Simulation summary

delafossite AgCoO2 [R-3m] by r2SCAN+U -> ΔE_f -0.94 eV per atom
MoAl4 [Cm] by r2SCAN+rVV10 -> ΔE_f -0.25 eV per atom
Li4CuAlSi2 [P-4m2] by r2SCAN+rVV10 -> ΔE_f -0.27 eV per atom
Sn6SiF16 [C2/c] by r2SCAN+rVV10 -> ΔE_f -2.68 eV per atom
Li2CuAlP2 [I-42d] by r2SCAN meta-GGA -> ΔE_f -0.65 eV per atom
Sr2Au2GeSi [P-6m2] by r2SCAN meta-GGA -> ΔE_f -0.71 eV per atom
ScSbCl6 [R3] by r2SCAN+rVV10 -> ΔE_f -1.77 eV per atom
BaAc2Te3S3 [Pmmn] by r2SCAN+rVV10 -> ΔE_f -1.94 eV per atom
Li5Pt6P6 [Im-3m] by r2SCAN meta-GGA -> ΔE_f -0.71 eV per atom
SrMg5As4 [P-3m1] by r2SCAN meta-GGA -> ΔE_f -0.96 eV per atom
La7RePt2 [Cmc21] by GGA-PBEsol -> ΔE_f -0.43 eV per atom
TiSnO4 [I41md] by r2SCAN meta-GGA -> ΔE_f -2.55 eV per atom
Co2Ir [Pnma] by GGA-PBE -> ΔE_f 0.02 eV per atom
Be2Sb2O5 [C2/c] by r2SCAN meta-GGA -> ΔE_f -1.88 eV per atom
pseudocubic CdIn2Se4 by r2SCAN+rVV10 -> ΔE_f -0.71 eV per atom
RbHCl2 [Pnnm] by r2SCAN+rVV10 -> ΔE_f -1.46 eV per atom
LiGaBr4 [I-4] by r2SCAN+rVV10 -> ΔE_f -1.21 eV per atom
LaCoBe2 [R3m] by r2SCAN+rVV10 -> ΔE_f 0.00 eV per atom
Sn2BrF3 [P-3m1] by r2SCAN+rVV10 -> ΔE_f -2.03 eV per atom
YReB4 [Pbam] by r2SCAN meta-GGA -> ΔE_f -0.64 eV per atom
LiOCN [R3m] by r2SCAN+D4 -> ΔE_f -1.09 eV per atom
Zr7B10N2 [P-6m2] by r2SCAN meta-GGA -> ΔE_f -1.22 eV per atom
TlSbS2 [C2/c] by HSE06 hybrid DFT -> ΔE_f -0.35 eV per atom
Li2ZnAl [Fm-3m] by r2SCAN meta-GGA -> ΔE_f -0.10 eV per atom
LiReCo3P12 [R-3] by r2SCAN meta-GGA -> ΔE_f -0.44 eV per atom
rock-salt TlCl by r2SCAN+rVV10 -> ΔE_f -1.18 eV per atom; vs lab value: TlCl (Pm-3m): formation enthalpy -204.1 kJ/mol (298 K)
RbSeO2F [P31] by r2SCAN meta-GGA -> ΔE_f -1.66 eV per atom
SnI [R-3m] by r2SCAN+rVV10 -> ΔE_f -0.24 eV per atom
TlSnCl3 [R3c] by r2SCAN meta-GGA -> ΔE_f -1.15 eV per atom
Ba2Sr2As2O [I4/mmm] by r2SCAN meta-GGA -> ΔE_f -1.88 eV per atom
Pd2Te4Se3 [R3] by r2SCAN+rVV10 -> ΔE_f -0.20 eV per atom
cubic LaH3 by r2SCAN meta-GGA -> ΔE_f -0.68 eV per atom